## Nb (columbium) [Im-3m], free-standing (110) slab, 1.88 nm thick,, 8-layer slab
PBEsol on rescaled r²SCAN geometries results
density of states at the Fermi level: 1.32 states/(eV atom)

## isolated slab with 6 metal-atom layers built from bulk P21/c Hf0.5Zr0.5O2 in the (-111) orientation, Hf and Zr in alternate planes, bare, doped with 1 La for Hf and 1 interstitial H per 44 Å² cell, dopants in the second cation layer
LDA on r²SCAN+rVV10 geometries results
remark: not checked against measurements
solution energy with chemical potentials set by H2O, hexagonal La2O3 and monoclinic HfO2: 0.471 eV per La
doping-induced change in the vacuum level difference (dopant-side surface minus opposite surface): 0.54 eV

## am-InGaZnO4, Zn atom (bonded to 4 O; 3.30 Å from the defect) at an O vacancy holding one H (charge +1; as H on metal; the missing O was bonded to 2 In, 1 Ga and 1 Zn; nearest metals Ga at 1.7 Å, In at 2.4 Å, Zn at 2.6 Å, In at 2.8 Å and Zn at 3.2 Å)
HSE06 on r²SCAN geometries results
remark: such values missed their lab check; a learned potential made the glass
C_Q (e²qQ/h) of ⁶⁷Zn: 18.8 MHz

## Si0.5Ge0.5(100)-(2×1) slab with every dimer atom bonded to a single Cl, etch step (*Si)GeCl3 + HCl(g) → *SiH + GeCl4(g) (HCl breaking the last Ge-Si back bond; once the site has reacted with 2 Cl2), initial bond lengths at one Ge site: Ge–Cl 2.17, 2.17, 2.17 Å, Ge–Si 2.52 Å, cell area 1.22 nm²
HSE06-D3(BJ)//r²SCAN+rVV10 results
remark: not checked against measurements; includes the strain of a crowded layer; one random arrangement of the alloy
adsorption energy of the reactant in the initial state, negative when bound: -0.22 eV
ΔE (separated reactants → separated products): -1.67 eV
E(adsorbed products) − E(separated reactants): -2.07 eV
product desorption energy: 0.40 eV

## Si(100)-(2×1), with one OH and one H on each dimer, and every OH on the same side of the row, surface O atom (bonded to H and Si, and to Zr of the adsorbate; donating an H bond to N; level with the adsorbate-free surface's top heavy atom) beside intact adsorbed Zr(NMe2)4, coverage 0.85 per nm²
r²SCAN+rVV10 results
remark: at best metastable, as a reacted form is lower
internuclear distance of the oxygen-hydrogen bond: 1.00 angstrom
internuclear distance of the oxygen-silicon bond: 1.68 angstrom
O(surface)-Zr(adsorbate) bond distance: 2.43 angstrom
d(H···N) of the donated H-bond: 1.87 angstrom

## Al(C2H5)3I* → Al(C2H5)2I* + C2H5* on Al-terminated θ-CuAl2(001)
harmonic transition-state theory on rev-vdW-DF2 results
remark: this method missed its lab check on barriers; the saddle is mainly another motion than the bond's breaking
log10 of the forward rate coefficient in s⁻¹ at 200 °C: 8.1
log10 of the forward rate coefficient in s⁻¹ at 300 °C: 8.8
log10 of the forward rate coefficient in s⁻¹ at 400 °C: 9.3
base-10 logarithm of the per-site reverse rate constant in s⁻¹ at 300 °C and unit coverages: 4.3

## amorphous oxide with a metal composition of In:Ga:Zn = 1:1:2, 12 O atoms (those within 4 Å of the defect) at an O vacancy (charge 0; the missing O was bonded to 1 In, 1 Ga and 2 Zn; nearest metals Zn at 1.6 Å, Zn at 1.7 Å, In at 2.1 Å, Ga at 2.9 Å and Ga at 3.7 Å)
r2SCAN results
remark: not checked against measurements; a learned potential made the glass; includes a lasting rearrangement of the glass
initial-state ⟨E_B(defect) − E_B(no defect)⟩ for the O 1s level of the same atoms: 0.09 eV

## gaseous Zn(OH)(hfac), name: (hexafluoroacetylacetonato)(hydroxo)zinc
r²SCAN-D4//ωB97X-D3(BJ) results
remark: not checked against measurements
vertical IE: 9.70 eV
adiabatic IP: 9.66 eV
vertical electron affinity (VEA): 1.53 eV
AEA: 2.13 eV
vertical detachment energy (VDE) of the anion: 2.45 eV

## bare Cu(111), reaction Et2S → C4H9S* + H* (by C-H scission; Et2S = diethyl sulfide), 0.88 nm² cell
r²SCAN+rVV10 results
remark: this method missed its lab check on barriers
activation barrier from the adsorbed state: 1.38 eV
E_TS − E(separated reactants): 0.12 eV

## gas-phase dissociative ionization e⁻ + c-C4H2F6 → C4H2F5 (SMILES F[C]1CC(F)(F)C1(F)F) + F⁺ + 2 e⁻, parent molecule: 1,1,2,2,3,3-hexafluorocyclobutane
B2GP-PLYP-D3(BJ)//ωB97X-D3(BJ) results
remark: this method's mean absolute error is over its lab check's limit
E_th (thermochemical, 0 K): 22.33 eV

## third transition state in the aqueous cleavage of the Si-N bond of SiF3-N(SiH3)2 (a cluster model of silicon nitride) by NH2OH (by its O), 3 further explicit waters, etchant at 1 mol/L, associative path; at this point: Si-O forms
ωB97M-V/SMD//B3LYP-D4 results
Si-N Wiberg bond order (bond to the leaving group): 0.44
IAO-derived charge of the silicon center: 1.97 e
IAO charge on the leaving N: -1.10 e
bond order (Wiberg) of the nascent Si–O bond: 0.10

## additional In atom in organosilicate glass (SiCOH) containing one CH3 group for every three Si, E_F − E_VBM = E_g/2
PBEsol on r²SCAN geometries results
remark: not checked against measurements; the glass is a bond-switching model
stable charge state q: 1 e

## a-In-Ga-O (cation ratio In:Ga = 1:1), Ga atom (bonded to 4 O at 1.84 to 1.89 Å), non-defective cell, melt-quench realization 2
LAK on r²SCAN geometries results
remark: such values missed their lab check; a learned potential made the glass
⁷¹Ga quadrupolar coupling constant C_Q: 10.6 MHz

## I loss from SiI3* to give SiI2* and I* on the Si-terminated (210) facet of TiSi (axis convention b < c < a)
harmonic transition-state theory on optB88-vdW//rev-vdW-DF2 results
remark: the same calculation in rev-vdW-DF2 missed its lab check on barriers; a bond is so stretched that an adsorbate may be little more than its pieces; further bonds break past the saddle
base-10 logarithm of the per-site reverse rate constant in s⁻¹ at 300 °C and unit coverages: 9.7

## pair of neutral As and Tc atoms in vacuum, lowest-lying state found, taken as positive with the positive pole at Tc
scalar-relativistic r²SCAN results
dipole moment at a separation of 0.7 Å: -2.58 D
dipole moment at a separation of 0.8 Å: -2.84 D
dipole moment at a separation of 0.9 Å: -2.91 D
dipole moment at a separation of 1 Å: -2.40 D
dipole moment at a separation of 1.1 Å: -0.96 D
dipole moment at a separation of 1.2 Å: -0.25 D

## polar o-phase (Pca21) HfO2 (001) film with 2 layers of metal ions and vacuum on both sides, polar c axis, in-plane lattice parameters relaxed, as-cut surface areas, clean surfaces, faces labeled by the as-cut polarization
one-shot HSE06 on r²SCAN+rVV10 orbitals and geometries results
remark: not checked against measurements; the film left that phase as it relaxed, and what it became depends on the search; the k-mesh can miss a band edge
ionization energy at the positive polar face: 9.54 eV
IP (P⁻ surface): 9.54 eV
electron affinity χ of the positively poled surface: 2.63 eV
χ (P⁻ surface): 2.63 eV
calculated bandgap energy (counting any surface states): 6.91 eV